## added fluorine atom in amorphous W$_4$N, mean across supercells
r2SCAN meta-GGA results
remark: not checked against measurements; a most stable site has a host atom moved to another place, and a lower one may have been missed; an unconverged hop may be higher; the glass itself settled at a site, which makes this unsure; a cell of the glass isn't fully settled; the settled glass's own saddles weren't calculated, which makes the barrier unsure; a learned potential made the glass
zero-point correction to the activation energy of diffusion: -0.01 eV

## added carbon atom in amorphous W$_4$N, mean across supercells
r2SCAN meta-GGA results
remark: not checked against measurements; the glass itself settled at a site, which makes this unsure; a cell of the glass isn't fully settled; the settled glass's own saddles weren't calculated, which makes the barrier unsure; a most stable site has a host atom moved to another place, and a lower one may have been missed; a learned potential made the glass
zero-point correction to the activation energy of diffusion: -0.02 eV

## an extra He atom in amorphous Ta2N, mean over cells
r2SCAN meta-GGA results
remark: not checked against measurements; a cell of the glass isn't fully settled; the settled glass's own saddles weren't calculated, which makes the barrier unsure; a most stable site has a host atom moved to another place, and a lower one may have been missed; one hop may have a higher saddle; a learned potential made the glass
zero-point correction to the activation energy of diffusion: 0.01 eV

## added argon atom in amorphous MoN, mean across supercells
r2SCAN meta-GGA results
remark: not checked against measurements; the glass itself settled at a site, which makes this unsure; a saddle's energy may be too low, if the glass itself settled; a most stable site has a host atom moved to another place, and a lower one may have been missed; leaves out a cell with no converged saddle; a learned potential made the glass
zero-point correction to the activation energy of diffusion: 0.02 eV